According to DFT-r2SCAN, a Zn atom (bonded to 4 O; 3.31 Å from the defect) at an O vacancy holding one H (charge -1; as H on metal; the missing O was bonded to 4 In; nearest metals In at 1.7 Å, In at 1.8 Å, In at 2.2 Å, In at 2.4 Å and Zn at 3.2 Å) in a-InGaZnO (In:Ga:Zn = 5:1:3) (remark: such values missed their lab check; a learned potential made the glass; it may ionize in a larger cell; metals trap two of the electrons, and in HSE06 such forms are almost never as stable as charge +1) has a ⁶⁷Zn NMR quadrupolar coupling parameter C_Q of 14.4 MHz and a ηQ of 0.89. According to DFT-r2SCAN, an O atom (bonded to 3 In and 1 Ga; 3.44 Å from the defect) at interstitial H (charge -1; as H on metal; nearest metals In at 2.0 Å, In at 2.0 Å, Ga at 3.0 Å, Ga at 3.2 Å and In at 3.5 Å) in indium gallium oxide (amorphous, 2 In per 1 Ga) (remark: such values missed their lab check; a learned potential made the glass; usually not the lowest form at this charge; includes a lasting rearrangement of the glass) has a ¹⁷O QCC (C_Q) of -3.65 MHz and a ηQ of 0.45. At the harmonic transition-state theory on r2SCAN+rVV10//rev-vdW-DF2 level, the reaction Rh(acac)(CO)2* → Rh(CO)2* + acac* on Rh(211) precovered with 7.9 NH per nm² (1.78 nm² cell, acac: acetylacetonate) (remark: the same calculation in rev-vdW-DF2 missed its lab check on clean surfaces' barriers; DFT didn't follow the whole path; the slab's lower magnetic state isn't used; may be too fast, as any rise to the separated fragments isn't counted) shows a log₁₀ of the forward rate constant kf (s⁻¹) at 200 °C of 0.5, a log₁₀ of the forward rate constant kf (s⁻¹) at 300 °C of 2.9, a log₁₀ of the forward rate constant kf (s⁻¹) at 400 °C of 4.6 and a log10 of the reactive uptake coefficient at 300 °C, excluding site blocking by the layer of 0.0. At the harmonic transition-state theory on r2SCAN+rVV10//rev-vdW-DF2 level, the reaction HCOOH* → HCO* + OH* on Ir(111) precovered with 7.8 CO per nm² (1.03 nm² cell) (remark: the same calculation in rev-vdW-DF2 missed its lab check on clean surfaces' barriers; the layer rearranges into a higher form than its reference, and a lower one may exist; any barrier to entering the layer is left out) shows a log10 of the reactive uptake coefficient at 300 °C, excluding site blocking by the layer of -3.3.